## ordered Li2Te0.75S0.25 (space group No. 139)
r²SCAN results
formation energy per atom: -1.25 eV/atom